Relaxed structures from a DFT study of Sb on As's site at the Ga core of the perfect 60° dislocation in GaAs (F-43m)

They can include metastable forms and reference structures, such as a clean host or a free molecule. Learned potentials proposed many of the starting structures, and made any amorphous part.

The defect in the dipole's cell (As287Ga288Sb, charge +2), relaxed in r2SCAN:
576
Lattice="18.9511 -19.7375 -0.8986 22.6495 19.7375 0.508 0 0 16.0337" pbc="T T T"
As 24.811 -0.429 -0.228
As 23.008 -3.706 0.006
Ga 18.332 -2.876 -0.011
Ga 25.315 -2.864 0.009
Ga 23.183 -6.171 0.137
As 16.091 -3.751 0.078
As 20.645 -16.859 0.211
Ga 23.024 -16.025 0.206
As 23.188 -13.56 0.236
As 25.601 -10.282 0.229
Ga 20.931 -9.451 0.221
As 20.874 -6.989 0.159
As 27.948 -6.943 0.204
Ga 16.269 -6.192 0.218
Sb 30.367 -3.395 0.174
Ga 16.129 -16.031 0.267
As 16.28 -13.578 0.33
Ga 25.552 -12.77 0.251
Ga 18.584 -12.739 0.266
As 18.626 -10.283 0.267
Ga 27.946 -9.455 0.269
Ga 30.31 -6.095 0.273
Ga 14.071 -9.482 0.385
As 14.012 -7.059 0.388
Ga 11.643 -3.012 0.408
As 11.136 -0.64 0.382
As 11.786 -10.29 0.515
Ga 33.016 -2.699 0.506
Ga 9.476 -6.367 0.62
As 7.163 -7.049 0.728
As 9.471 -3.986 0.75
As 40.433 -0.434 0.666
As 33.562 -0.285 0.742
Ga 35.95 0.458 0.694
As 36.47 2.878 0.841
Ga 5.176 -2.852 0.879
Ga 1.2 0.442 1.048
Ga 32.136 3.968 1.012
Ga 34.445 7.042 0.963
As 5.711 -0.437 1.074
Ga 8.134 0.337 1.068
As 8.821 2.747 1.138
As 32.131 6.356 1.067
As 29.9 3.108 1.15
Ga 27.563 7.075 1.247
Ga 29.816 10.281 1.167
Ga 11.355 3.453 1.265
As 11.315 6.002 1.25
Ga 13.651 6.92 1.327
As 13.659 9.439 1.276
As 27.523 9.496 1.262
Ga 16.002 10.266 1.35
Ga 25.334 13.591 1.341
Ga 25.443 3.749 1.422
As 18.403 6.152 1.41
As 25.311 6.193 1.359
Ga 20.709 6.982 1.407
As 20.669 9.445 1.378
Ga 22.972 10.283 1.353
As 23.03 12.741 1.382
As 16.071 12.756 1.355
Ga 18.429 13.558 1.398
As 25.511 16.043 1.424
As 14.442 -0.537 1.542
As 16.25 2.835 1.464
As 23.208 2.861 1.511
Ga 18.553 3.686 1.495
As 18.634 16.023 1.461
Ga 21.004 16.865 1.467
Ga 16.674 0.389 1.667
Ga 23.616 0.422 1.738
As 21.357 -0.438 1.75
As 28.246 -0.329 1.801
As 19.511 -3.713 2.016
Ga 21.791 -2.879 1.98
As 26.571 -3.656 2.075
Ga 14.927 -2.921 2.063
Ga 30.273 0.892 2.051
Ga 19.538 -16.022 2.222
Ga 22.042 -12.733 2.241
As 22.094 -10.267 2.228
Ga 24.425 -9.453 2.223
As 17.42 -7.011 2.224
As 24.389 -6.976 2.158
Ga 19.701 -6.17 2.154
Ga 26.72 -6.139 2.186
Ga 28.881 -2.729 2.217
As 17.203 -16.882 2.262
As 19.712 -13.563 2.264
Ga 15.183 -12.73 2.346
As 29.119 -10.323 2.294
Ga 17.486 -9.459 2.275
As 31.487 -6.915 2.323
As 15.201 -10.295 2.376
Ga 12.872 -6.264 2.408
As 12.743 -3.852 2.393
Ga 10.641 -9.522 2.541
Ga 33.862 -6.128 2.454
As 34.056 -3.64 2.529
As 10.614 -7.123 2.599
Ga 36.478 -2.864 2.583
As 36.987 -0.43 2.693
Ga 39.362 0.42 2.681
Ga 6.076 -6.206 2.754
Ga 8.463 -3.088 2.793
Ga 32.579 0.724 2.779
As 6.163 -3.775 2.86
Ga 35.461 3.789 2.863
As 35.541 6.211 2.948
As 2.275 -0.412 3.048
As 33.171 3.083 2.985
As 9.047 -0.723 3.095
Ga 4.651 0.44 3.076
As 5.205 2.866 3.108
Ga 7.653 3.623 3.137
Ga 30.997 7.116 3.093
As 30.965 9.516 3.15
Ga 28.763 3.902 3.176
As 7.759 6.113 3.162
As 28.718 6.31 3.233
Ga 10.139 6.888 3.234
As 12.666 2.708 3.308
Ga 12.494 10.301 3.268
Ga 26.394 10.307 3.281
As 26.428 12.743 3.33
Ga 13.144 0.243 3.425
As 26.589 2.932 3.439
Ga 14.986 3.637 3.424
As 14.878 6.12 3.356
As 21.88 6.161 3.417
Ga 17.204 6.965 3.4
Ga 24.159 7.01 3.367
As 17.18 9.442 3.364
As 24.112 9.459 3.351
Ga 19.508 10.263 3.382
As 19.576 12.73 3.4
Ga 21.903 13.567 3.395
Ga 24.439 16.892 3.442
As 19.763 2.858 3.525
Ga 22.039 3.704 3.5
As 22.107 16.026 3.463
As 17.893 -0.442 3.719
Ga 20.156 0.412 3.714
Ga 27.026 0.523 3.747
As 24.813 -0.428 3.786
As 22.996 -3.707 4.021
Ga 18.332 -2.876 3.997
Ga 25.299 -2.869 4.03
Ga 23.182 -6.172 4.146
As 16.091 -3.75 4.087
As 20.647 -16.858 4.221
Ga 23.026 -16.023 4.215
As 23.191 -13.556 4.245
As 25.608 -10.273 4.238
Ga 20.93 -9.453 4.229
As 20.873 -6.99 4.167
As 27.958 -6.922 4.215
Ga 16.268 -6.192 4.227
As 30.33 -3.433 4.223
Ga 16.122 -16.037 4.275
As 16.277 -13.582 4.338
Ga 25.556 -12.764 4.259
Ga 18.581 -12.741 4.274
As 18.625 -10.284 4.276
Ga 27.956 -9.442 4.278
Ga 30.299 -5.995 4.282
Ga 14.071 -9.482 4.394
As 14.011 -7.059 4.396
Ga 11.644 -3.012 4.415
As 11.136 -0.64 4.39
As 11.786 -10.29 4.523
Ga 32.882 -2.735 4.506
Ga 9.477 -6.367 4.629
As 7.164 -7.049 4.736
As 40.437 -0.434 4.677
As 33.505 -0.315 4.747
Ga 35.917 0.443 4.702
As 9.471 -3.986 4.758
As 36.46 2.867 4.849
Ga 5.176 -2.852 4.888
Ga 32.139 3.967 5.02
Ga 34.445 7.042 4.972
As 5.711 -0.437 5.083
Ga 8.133 0.337 5.076
Ga 1.203 0.443 5.058
As 8.821 2.746 5.147
As 32.131 6.355 5.075
As 29.903 3.108 5.162
Ga 29.816 10.281 5.175
Ga 11.355 3.453 5.274
As 11.315 6.001 5.259
Ga 13.652 6.916 5.339
Ga 27.563 7.076 5.254
As 13.662 9.433 5.291
As 27.523 9.496 5.269
Ga 25.441 3.754 5.436
As 18.403 6.152 5.419
As 25.31 6.197 5.37
Ga 20.709 6.982 5.415
As 20.669 9.445 5.387
Ga 16.004 10.268 5.36
Ga 22.972 10.284 5.362
As 23.031 12.741 5.391
As 16.069 12.757 5.366
Ga 18.429 13.555 5.408
Ga 25.334 13.591 5.35
As 25.511 16.043 5.433
As 16.25 2.835 5.472
As 23.207 2.862 5.521
Ga 18.553 3.687 5.503
As 18.642 16.02 5.478
Ga 21.009 16.865 5.48
As 14.441 -0.537 5.551
Ga 16.673 0.389 5.676
Ga 23.614 0.422 5.746
As 21.355 -0.437 5.76
As 28.268 -0.356 5.787
As 19.507 -3.714 6.026
Ga 21.784 -2.879 5.993
As 26.598 -3.655 6.07
Ga 14.926 -2.921 6.071
Ga 28.947 -2.773 6.147
Ga 30.266 0.899 6.086
Ga 19.536 -16.022 6.23
Ga 22.042 -12.732 6.249
As 22.095 -10.266 6.236
Ga 24.426 -9.452 6.231
As 17.419 -7.012 6.232
As 24.388 -6.975 6.166
Ga 19.7 -6.17 6.162
Ga 26.717 -6.135 6.193
As 17.2 -16.883 6.269
As 19.711 -13.563 6.273
As 29.12 -10.318 6.302
Ga 17.485 -9.46 6.284
As 31.478 -6.889 6.316
Ga 15.182 -12.731 6.355
As 15.201 -10.296 6.385
Ga 12.872 -6.264 6.416
As 12.743 -3.852 6.402
Ga 10.641 -9.522 6.549
Ga 33.856 -6.124 6.463
As 34.02 -3.638 6.517
As 10.614 -7.123 6.607
Ga 36.456 -2.864 6.579
As 36.973 -0.431 6.697
Ga 39.354 0.42 6.686
Ga 6.077 -6.206 6.763
Ga 8.465 -3.089 6.801
Ga 32.571 0.726 6.797
As 6.165 -3.776 6.868
Ga 35.461 3.788 6.871
As 33.171 3.083 6.994
As 35.54 6.21 6.956
As 9.048 -0.723 7.103
As 2.277 -0.412 7.058
Ga 4.652 0.44 7.085
As 5.206 2.867 7.117
Ga 7.653 3.625 7.145
Ga 30.997 7.115 7.101
Ga 28.762 3.905 7.182
As 7.76 6.115 7.17
As 28.717 6.311 7.241
Ga 10.14 6.891 7.242
As 30.965 9.516 7.158
As 12.666 2.708 7.317
Ga 12.489 10.317 7.267
Ga 26.395 10.305 7.29
As 26.429 12.742 7.339
Ga 13.144 0.242 7.434
As 26.595 2.916 7.44
Ga 14.987 3.636 7.434
As 14.879 6.119 7.366
As 21.88 6.161 7.425
Ga 17.205 6.965 7.409
Ga 24.158 7.013 7.376
As 17.181 9.442 7.373
As 24.112 9.461 7.359
Ga 19.509 10.263 7.391
As 19.576 12.729 7.41
Ga 21.904 13.566 7.404
As 19.761 2.858 7.533
Ga 22.037 3.704 7.508
As 22.109 16.025 7.475
Ga 24.441 16.892 7.451
As 17.891 -0.443 7.727
Ga 20.154 0.412 7.722
Ga 27.042 0.498 7.739
As 24.818 -0.431 7.789
As 23.007 -3.705 8.023
Ga 18.327 -2.876 8.005
Ga 25.317 -2.869 8.028
As 16.087 -3.751 8.095
As 20.645 -16.858 8.228
Ga 23.025 -16.022 8.223
As 25.608 -10.272 8.246
Ga 20.93 -9.452 8.237
As 20.873 -6.99 8.175
As 27.959 -6.92 8.221
Ga 16.268 -6.192 8.235
Ga 23.181 -6.17 8.154
As 30.338 -3.437 8.203
Ga 16.121 -16.037 8.284
As 16.277 -13.582 8.346
As 23.191 -13.556 8.253
Ga 25.556 -12.763 8.268
Ga 18.581 -12.741 8.282
As 18.625 -10.284 8.284
Ga 27.956 -9.439 8.286
Ga 30.302 -5.994 8.289
Ga 14.07 -9.482 8.402
As 14.011 -7.059 8.404
Ga 11.644 -3.013 8.424
As 11.136 -0.64 8.399
As 11.786 -10.29 8.532
Ga 32.88 -2.742 8.514
Ga 9.477 -6.367 8.637
As 7.164 -7.049 8.744
As 40.43 -0.434 8.683
Ga 35.914 0.441 8.712
As 9.471 -3.986 8.766
As 33.505 -0.32 8.758
Ga 5.179 -2.852 8.896
As 36.46 2.866 8.857
Ga 32.138 3.968 9.028
Ga 34.445 7.042 8.98
As 5.714 -0.437 9.091
Ga 8.136 0.338 9.084
Ga 1.2 0.443 9.065
As 32.131 6.356 9.083
As 8.822 2.748 9.155
As 29.901 3.11 9.169
Ga 29.816 10.281 9.183
Ga 11.356 3.454 9.282
As 11.315 6.003 9.267
Ga 13.651 6.922 9.344
Ga 27.564 7.074 9.264
As 13.659 9.443 9.292
As 27.523 9.495 9.279
Ga 25.444 3.749 9.434
As 18.404 6.151 9.427
As 25.311 6.193 9.375
Ga 20.709 6.981 9.424
As 20.67 9.443 9.395
Ga 16.002 10.27 9.367
Ga 22.973 10.283 9.371
As 23.032 12.74 9.399
As 16.066 12.76 9.373
Ga 18.426 13.556 9.414
Ga 25.335 13.591 9.358
As 25.515 16.043 9.44
As 16.251 2.833 9.481
As 23.208 2.861 9.526
Ga 18.553 3.686 9.512
As 18.627 16.022 9.478
Ga 21 16.865 9.484
As 14.441 -0.538 9.56
Ga 16.673 0.388 9.685
Ga 23.615 0.421 9.749
As 21.356 -0.437 9.764
As 28.267 -0.357 9.792
As 19.507 -3.714 10.031
Ga 21.785 -2.879 9.993
As 26.598 -3.655 10.074
Ga 14.926 -2.921 10.08
Ga 28.949 -2.774 10.122
Ga 30.265 0.9 10.085
Ga 19.536 -16.022 10.238
As 22.095 -10.266 10.245
Ga 24.426 -9.452 10.239
As 17.419 -7.012 10.241
As 24.388 -6.975 10.174
Ga 19.699 -6.17 10.17
Ga 26.716 -6.135 10.198
As 17.199 -16.883 10.278
As 19.711 -13.563 10.281
Ga 22.042 -12.733 10.257
As 29.12 -10.318 10.309
Ga 17.485 -9.46 10.292
As 31.478 -6.889 10.325
Ga 15.182 -12.731 10.363
As 15.201 -10.296 10.393
Ga 12.872 -6.264 10.425
As 12.743 -3.852 10.411
Ga 33.855 -6.125 10.472
As 34.019 -3.639 10.526
Ga 10.641 -9.522 10.558
As 10.614 -7.123 10.616
Ga 36.456 -2.864 10.588
As 36.972 -0.431 10.707
Ga 39.353 0.42 10.695
Ga 6.077 -6.206 10.771
Ga 8.465 -3.089 10.81
Ga 32.569 0.728 10.802
As 6.164 -3.776 10.877
Ga 35.461 3.788 10.879
As 33.171 3.083 11.001
As 35.54 6.21 10.965
As 9.048 -0.723 11.111
As 2.278 -0.412 11.063
Ga 4.653 0.44 11.092
As 5.206 2.867 11.124
Ga 30.997 7.116 11.109
Ga 7.654 3.625 11.153
Ga 28.766 3.901 11.193
As 7.76 6.115 11.178
As 30.965 9.516 11.166
As 12.666 2.708 11.325
As 28.719 6.309 11.252
Ga 10.14 6.891 11.25
Ga 12.49 10.316 11.275
Ga 26.394 10.307 11.297
As 26.429 12.743 11.347
Ga 13.144 0.242 11.442
As 26.593 2.926 11.444
Ga 14.987 3.635 11.44
As 14.88 6.118 11.37
As 21.88 6.16 11.433
Ga 17.205 6.965 11.416
Ga 24.16 7.008 11.383
As 17.181 9.442 11.379
As 24.113 9.458 11.368
Ga 19.509 10.262 11.398
As 19.577 12.729 11.415
Ga 21.904 13.566 11.411
As 19.763 2.858 11.541
Ga 22.039 3.704 11.515
As 22.111 16.025 11.475
Ga 24.442 16.892 11.455
As 17.893 -0.443 11.735
Ga 20.157 0.411 11.729
Ga 27.031 0.514 11.733
As 24.814 -0.429 11.792
As 22.997 -3.707 12.025
Ga 18.332 -2.876 12.014
Ga 25.301 -2.87 12.025
As 16.091 -3.751 12.104
As 20.647 -16.858 12.236
Ga 23.026 -16.023 12.231
Ga 20.93 -9.453 12.246
As 20.873 -6.991 12.184
As 27.957 -6.923 12.227
Ga 16.269 -6.192 12.244
Ga 23.181 -6.172 12.161
As 30.329 -3.434 12.181
Ga 16.121 -16.037 12.293
As 23.191 -13.556 12.261
Ga 25.556 -12.764 12.276
Ga 18.581 -12.741 12.291
As 18.625 -10.284 12.292
As 25.608 -10.273 12.254
Ga 27.956 -9.443 12.295
Ga 30.297 -5.995 12.295
As 16.277 -13.582 12.355
Ga 14.071 -9.482 12.411
As 14.012 -7.059 12.413
Ga 11.644 -3.013 12.433
As 11.136 -0.64 12.408
As 11.786 -10.29 12.54
Ga 32.883 -2.738 12.524
Ga 9.477 -6.367 12.646
As 40.438 -0.434 12.688
Ga 35.916 0.444 12.723
As 7.164 -7.049 12.753
As 9.471 -3.986 12.775
As 33.502 -0.315 12.766
Ga 5.176 -2.852 12.904
As 36.459 2.868 12.866
Ga 32.14 3.97 13.035
Ga 34.445 7.042 12.989
As 5.712 -0.437 13.099
Ga 8.134 0.337 13.093
Ga 1.204 0.443 13.071
As 32.131 6.357 13.092
As 8.821 2.746 13.163
As 29.906 3.105 13.181
Ga 29.816 10.281 13.192
Ga 11.355 3.453 13.29
As 11.315 6.001 13.275
Ga 13.653 6.915 13.349
Ga 27.562 7.077 13.27
As 13.663 9.431 13.293
As 27.522 9.497 13.286
Ga 25.445 3.745 13.448
As 18.404 6.152 13.435
As 25.312 6.19 13.385
Ga 20.709 6.982 13.432
As 20.669 9.444 13.403
Ga 16.004 10.268 13.374
Ga 22.973 10.283 13.378
As 23.031 12.74 13.407
As 16.07 12.757 13.379
Ga 18.43 13.554 13.42
Ga 25.334 13.591 13.366
As 25.511 16.043 13.448
As 16.251 2.834 13.489
As 23.208 2.862 13.535
Ga 18.553 3.686 13.52
As 18.646 16.019 13.475
Ga 21.012 16.865 13.486
As 14.442 -0.538 13.568
Ga 16.674 0.389 13.693
As 21.357 -0.438 13.774
As 28.249 -0.319 13.781
Ga 23.616 0.422 13.755
As 19.511 -3.714 14.041
Ga 21.791 -2.88 14.004
Ga 28.882 -2.725 14.043
As 26.571 -3.656 14.066
Ga 14.927 -2.921 14.088
Ga 30.269 0.897 14.114
Ga 19.538 -16.022 14.246
Ga 24.425 -9.453 14.248
As 17.42 -7.011 14.249
As 24.388 -6.976 14.183
Ga 19.701 -6.17 14.179
Ga 26.718 -6.139 14.205
As 17.203 -16.882 14.285
As 19.712 -13.563 14.289
Ga 22.042 -12.733 14.265
As 22.094 -10.267 14.253
As 29.12 -10.323 14.318
Ga 17.486 -9.459 14.3
As 31.49 -6.917 14.317
Ga 15.183 -12.73 14.372
As 15.201 -10.295 14.401
Ga 12.872 -6.264 14.433
As 12.744 -3.852 14.419
Ga 33.863 -6.127 14.481
As 34.061 -3.638 14.52
Ga 10.641 -9.521 14.566
As 10.614 -7.123 14.624
Ga 36.483 -2.866 14.582
As 36.989 -0.431 14.71
Ga 39.362 0.42 14.699
Ga 6.076 -6.206 14.78
Ga 8.463 -3.089 14.819
Ga 32.582 0.727 14.82
As 6.163 -3.776 14.886
Ga 35.462 3.789 14.888
As 33.17 3.087 15.011
As 35.541 6.211 14.973
As 9.047 -0.723 15.12
As 2.275 -0.412 15.072
Ga 4.651 0.44 15.101
As 5.205 2.866 15.133
Ga 30.997 7.115 15.118
Ga 7.653 3.623 15.161
Ga 28.762 3.907 15.197
As 7.759 6.113 15.186
As 30.965 9.516 15.175
As 12.666 2.708 15.334
As 28.716 6.313 15.258
Ga 10.139 6.888 15.258
Ga 12.496 10.3 15.273
Ga 26.394 10.306 15.306
Ga 14.987 3.637 15.45
As 14.878 6.12 15.38
As 21.88 6.16 15.442
Ga 17.205 6.965 15.425
Ga 24.159 7.009 15.391
As 17.18 9.442 15.388
As 24.112 9.459 15.376
Ga 19.508 10.263 15.407
As 19.576 12.73 15.425
As 26.428 12.743 15.356
Ga 21.903 13.566 15.419
Ga 13.145 0.242 15.451
As 19.763 2.858 15.55
As 26.595 2.918 15.459
Ga 22.039 3.703 15.524
As 22.107 16.026 15.487
Ga 24.439 16.892 15.466
As 17.894 -0.442 15.744
Ga 20.158 0.412 15.739
Ga 27.031 0.5 15.759
